First-principles data

Formula  Space group  System  Method  Remark  Result
wurtzite Ga0.67Sc0.33N(0001) capacitor with Ti-terminated TiB2(0001) electrodes under short-circuit boundary conditions  -  8 cation layers, ordered alloy with the minority cation in zigzag chains, AlB2-structure TiB2 electrodes strained to the film's in-plane lattice, single domain  r²SCAN+rVV10  not checked against measurements  average out-of-plane polar cation–anion displacement in the bulk 0.58 Å
the reaction Ru(EtCp)(dmpd)* + O* → Ru(cyclo[C(CH2CH3)CCHCHCH])(dmpd)* + OH* on Ru(10-15)  -  dmpd: 2,4-dimethylpentadienyl  harmonic transition-state theory on optB88-vdW//rev-vdW-DF2  the same calculation in rev-vdW-DF2 missed its lab check on barriers; the barrier may be far too high, as the path may not begin at the reactant's lowest pose  log10(kf/s⁻¹) at 200 °C, per site at unit coverages -2.3; log10(kf/s⁻¹) at 300 °C, per site at unit coverages 0.4; log10(kf/s⁻¹) at 400 °C, per site at unit coverages 2.3
gaseous ZrCl2(OEt)  -  name: dichloro(ethoxo)zirconium  G0W0@ωB97X-D3(BJ)//ωB97X-D3(BJ)  not checked against measurements  negative of the energy of occupied level 1 relative to vacuum, counted from the highest, degenerate levels grouped 7.4 eV; negative of the energy of occupied level 2 relative to vacuum, counted from the highest, degenerate levels grouped 11.3 eV; negative of the energy of occupied level 3 relative to vacuum, counted from the highest, degenerate levels grouped 11.6 eV; negative of the energy of occupied level 4 relative to vacuum, counted from the highest, degenerate levels grouped 11.8 eV; negative of the energy of occupied level 5 relative to vacuum, counted from the highest, degenerate levels grouped 11.9 eV; negative of the energy of occupied level 6 relative to vacuum, counted from the highest, degenerate levels grouped 12.6 eV
Co  P63/mmc  carbon hopping between interstitial positions, spin-polarized, FM order  r²SCAN on rescaled RPBE geometries  the same calculation in RPBE missed its lab check on diffusivities; this functional tends to overestimate metals' moments  migration barrier for 3D diffusion without ZPE correction 1.84 eV; ZPE-corrected 3D migration barrier (ZPE from RPBE) 1.81 eV